F atom loss from gaseous SiF3 to form SiF2 / CCSD(T)//ωB97X-D3(BJ) (remark: not checked against measurements) / BDE(0 K) 4.50 eV
In(C7H6N2)(OH)(H2O)4²⁺ (aq), octahedral, singlet, ligand bound by 1 ring N, protonated at ring N; ligand, in any protonation state: benzimidazole / B3LYP-D4/C-PCM with no outer waters / highest ν_harm 3812 1/cm
Si (Fd-3m) with Bi on 0.463% of the Si sites (2.3×10²⁰ cm⁻³), periodic array of neutral dopants, at the undoped r2SCAN lattice, no spin-orbit coupling / LAK on r2SCAN geometries (remark: not checked against measurements) / free-electron count per dopant 1
V_S point defect in a suspended 2H-WS2 monolayer / r2SCAN+rVV10 (remark: such values missed their lab check) / (-1/0) defect level above the top of the valence band 1.81 eV / (-1/0) defect level below the bottom of the conduction band 0.16 eV / (0/-1) transition level referenced to vacuum -4.14 eV
gaseous NbF2⁻, triplet, anion of: niobium difluoride / ωB97M-V//ωB97X-D3(BJ) (remark: the singlet is spin-contaminated, so the true gap is probably about twice this) / singlet energy relative to the triplet (without ZPE) 0.38 eV
amorphous Ga-Zn oxide (Ga:Zn = 1:1), Zn atom (bonded to 4 O at 1.93 to 2.03 Å), defect-free, quenched sample 1 / LAK on r2SCAN geometries (remark: such values missed their lab check; a learned potential made the glass) / ⁶⁷Zn NMR quadrupolar coupling parameter C_Q -11.0 MHz
HF adsorbed on bare amorphous InGaZnO4, coverage 0.86 per nm², intact / ωB97M-V//r2SCAN+rVV10 (remark: not checked against measurements; one small patch, and a learned potential made the glass; at best metastable, as a reacted form is lower in r2SCAN+rVV10) / binding energy to the surface (negative if bound) -0.77 eV
AlN(10-10), with one NH2 on each top Al and one H on each top N, reaction N-H* + N-AlMeCl* → (N)2AlCl* + CH4 (later ligand exchange; following N-H* + AlMe2Cl → N-AlMeCl* + CH4; the grafted Al is bonded to one N and one NH2 of the surface), 0.93 nm² cell / r2SCAN+rVV10 (remark: may be largely strain) / formed Al-N bond length in the final state (FS) 1.82 Å